With r²SCAN+rVV10 shifted to the HSE06 gap, we obtain for BeBr4Cd (P-42c) a photon energy hν at the 1 per micron onset of direct absorption of 4.45 eV, a calculated absorption onset energy minus bandgap of 0.10 eV, a photon energy hν at the 10 per micron onset of direct absorption of 5.10 eV, an α_direct at λ = 589 nm of 0.00 per μm and a maximum theoretical PV efficiency for a 0.5-micrometer-thick absorber (direct absorption only) of 0.0 %.
With r²SCAN shifted to the HSE06 gap, we obtain for Cs3PtH5 (P4/mbm) a photon energy hν at the 1 per micron onset of direct absorption of 3.99 eV, a calculated absorption onset energy minus bandgap of 0.94 eV, a photon energy hν at the 10 per micron onset of direct absorption of 4.14 eV, an α_direct at λ = 589 nm of 0.00 per μm and a maximum theoretical PV efficiency for a 0.5-micrometer-thick absorber (direct absorption only) of 0.3 %.
With r²SCAN shifted to the HSE06 gap, we obtain for cesium carbonate (Pnma) a photon energy hν at the 1 per micron onset of direct absorption of 6.15 eV, a calculated absorption onset energy minus bandgap of 1.37 eV, a photon energy hν at the 10 per micron onset of direct absorption of 7.24 eV, an α_direct at λ = 589 nm of 0.00 per μm and a maximum theoretical PV efficiency for a 0.5-micrometer-thick absorber (direct absorption only) of 0.0 %.
With r²SCAN shifted to the HSE06 gap, we obtain for NaCaB5O9 (P21/c) a photon energy hν at the 1 per micron onset of direct absorption of 7.68 eV, a calculated absorption onset energy minus bandgap of 0.41 eV, a photon energy hν at the 10 per micron onset of direct absorption of 8.49 eV, an α_direct at λ = 589 nm of 0.00 per μm and a maximum theoretical PV efficiency for a 0.5-micrometer-thick absorber (direct absorption only) of 0.0 %.